* α-AlF3(01-12) with one added AlF3 unit, ligand transfer F* + Sn(acac)2 → acac* + SnF(acac), which hands acac to the added Al atom (originally bonded to 5 F), 1.92 nm² cell: rev-vdW-DF2//r2SCAN+rVV10 (remark: not checked against measurements) energy of the most strongly bound state found relative to the separated reactants -2.79 eV
* fluorinated (111) facet of bixbyite In$_2$O$_3$ carrying 3.4 F per square nanometre, ligand transfer F* + GaCl3 → Cl* + GaFCl2, which hands Cl to a top In atom (originally bonded to 3 O and 3 F), surface unit cell of 1.78 nm²: HSE06-D3(BJ)//r2SCAN+rVV10 (remark: not checked against measurements) energy of the most strongly bound state found relative to the separated reactants -2.68 eV, energy change from the most tightly bound state found to the separated products 2.53 eV
* CaF$_2$ (111), ligand transfer F* + TiCl4 → Cl* + TiFCl3, which hands Cl to a top Ca atom (originally bonded to 7 F), surface unit cell of 1.52 nm²: r2SCAN+rVV10 (remark: not checked against measurements) energy of the most strongly bound state found relative to the separated reactants -1.68 eV, energy change from the most tightly bound state found to the separated products 1.27 eV
* fluorine-passivated wurtzite ZnO(10-10) with 11.9 fluorine atoms per nm², ligand transfer F* + Al(C2H5)3 → C2H5* + AlF(C2H5)2, which hands C2H5 to a top Zn atom (originally bonded to 4 F and 1 O), surface unit cell of 1.34 nm²: HSE06-D3(BJ)//r2SCAN+rVV10 (remark: not checked against measurements; the surface is metastable, as it has a lower form) energy of the most strongly bound state found relative to the separated reactants -2.43 eV, energy change from the most tightly bound state found to the separated products 1.80 eV
* InF$_3$ (01-12), ligand transfer F* + AlCl3 → Cl* + AlFCl2, which hands Cl to a top In atom (originally bonded to 6 F), surface unit cell of 1.17 nm²: r2SCAN+rVV10 (remark: not checked against measurements) energy of the most strongly bound state found relative to the separated reactants -3.22 eV, energy change from the most tightly bound state found to the separated products 2.67 eV
* MgF$_2$ (110), ligand transfer F* + AlCl3 → Cl* + AlFCl2, which hands Cl to a top Mg atom (originally bonded to 5 F), surface unit cell of 1.58 nm²: rev-vdW-DF2//r2SCAN+rVV10 (remark: not checked against measurements) energy of the most strongly bound state found relative to the separated reactants -2.21 eV
* HfF$_4$ (100), ligand transfer F* + SiHCl(CH3)2 → Cl* + SiHF(CH3)2, which hands Cl to a top Hf atom (originally bonded to 6 F), surface unit cell of 1.52 nm²: rev-vdW-DF2//r2SCAN+rVV10 (remark: not checked against measurements) energy of the most strongly bound state found relative to the separated reactants -1.09 eV, energy change from the most tightly bound state found to the separated products 0.98 eV
* ScF3(100) at its fivefold site, ligand transfer F* + BCl3 → Cl* + BFCl2, which hands Cl to a top Sc atom (originally bonded to 5 F), 1.62 nm² cell: RPBE//r2SCAN+rVV10 (remark: not checked against measurements) energy of the most strongly bound state found relative to the separated reactants -0.47 eV, energy change from the most tightly bound state found to the separated products 0.26 eV
* fluorinated β-Ga2O3(010), with 11.6 F per nm², ligand transfer F* + SiH2Cl2 → Cl* + SiH2FCl, which hands Cl to a top Ga atom (originally bonded to 3 F and 2 O), 1.37 nm² cell: HSE06-D3(BJ)//r2SCAN+rVV10 (remark: not checked against measurements; the surface is metastable, as it has a lower form) energy of the most strongly bound state found relative to the separated reactants -1.69 eV
* LaF$_3$ (0001), ligand transfer F* + HI → I* + HF, which hands I to a top La atom (originally bonded to 9 F), surface unit cell of 1.33 nm²: r2SCAN+rVV10 (remark: not checked against measurements) energy of the most strongly bound state found relative to the separated reactants -0.82 eV
* fluorinated monoclinic ZrO2(-111), with 18.0 F per nm², ligand transfer F* + Sn(acac)2 → acac* + SnF(acac), which hands acac to a top Zr atom (originally bonded to 5 F and 3 O), 1.33 nm² cell: HSE06-D3(BJ)//r2SCAN+rVV10 (remark: not checked against measurements; the starting site has a lower form; the surface is metastable, as it has a lower form) energy of the most strongly bound state found relative to the separated reactants -2.79 eV, energy change from the most tightly bound state found to the separated products 2.01 eV